Computed values

Crystal	Symmetry	Case	Functional	Remark	Result
monoclinic HfN4Si2	No. 9	-	PBE	-	mean nearest-neighbour (NN) distance of hafnium for a coordination number of 4 2.098 Å
hexagonal Mg7Zn	No. 187	-	r²SCAN	-	θ_D^el 381.0 K
tetragonal CuO2Sn	No. 99	atomically thin sheet, N = 3 layers	LDA+U	doubtful	work function 5.42 eV
rhombohedral As2PbSi	No. 160	atomically thin sheet, 1L	LDA	doubtful: it includes the strain energy of another functional's geometry	heat of formation 0.18 eV/atom
cubic Ag2AlMg	No. 225	-	PBE	-	cell parameter a 6.519 Å
orthorhombic Au2In2SbSn	No. 38	-	r²SCAN	doubtful	energy of mixing ΔE_mix (reference states: AuInSn and AuInSb, both in space group Amm2) 5.913 meV per atom
(100)-oriented tetragonal HfTe8W surface	No. 89	slab thickness = 13.0 Å	PBEsol	-	γ_surf 0.22 J/m2
SiSn	P3m1	(11-20) surface, 6.4 Å film, hydrogen-capped	r²SCAN	-	EA 3.19 eV
Li2Mg4GaAg	P4/mmm	-	PET-MAD-S 1.6 (machine-learned potential)	-	volume 18.0 A^3/atom
rhombohedral Bi2MnS4	No. 166	atomically thin sheet, 1L	rev-vdW-DF2	-	mean distance to the closest neighbouring atom 2.672 Å; out-of-plane distance between the outermost atoms 9.629 Å; cell parameter a 3.909 Å
(010)-oriented orthorhombic NbW surface	No. 67	slab thickness = 6.8 Å	PBEsol	-	work function 4.78 eV
HfZrN2	P4/mmm	-	PET-OMat-S (machine-learned potential)	-	arithmetic mean of the Voigt and Reuss shear moduli 131.7 GPa; VRH-averaged elastic modulus E 335.4 GPa; energy of mixing ΔE_mix (reference states: ZrN and HfN, both in space group Fm-3m) 1.505 meV per atom; ν (Hill average) 0.274; isotropic aggregate V_P 6.374 km s⁻¹; v_t (polycrystal) 3.559 km s⁻¹
(010)-oriented orthorhombic AsGaIn2P2 surface	No. 44	slab thickness = 4.2 Å	PBE	-	calculated minimum direct band gap 1.171 eV
(100)-oriented tetragonal Ga2In3P5 surface	No. 119	slab thickness = 8.2 Å	PBE	-	mean distance to the closest neighbouring atom 2.458 Å; film thickness t from the outermost nuclear positions 6.780 Å; shortest interatomic contact 2.350 Å
GeSi3O8	C2	neutral Si vacancy (site 2 of 2), 24-atom cell	PBEsol	-	total spin magnetic moment of the cell 4 μB; maximum site-projected spin moment 0.762 μB
(100)-oriented tetragonal AsIn3P2 surface	No. 139	slab thickness = 5.9 Å	PBEsol	-	γ_surf 0.83 J/m2